Simulation summary

Formula	Space group	Method	N(E) within ~0.4 eV of E_F [states/eV per atom]
BeCdPb2As4 (beryllium cadmium lead arsenide)	C2	LAK	0.083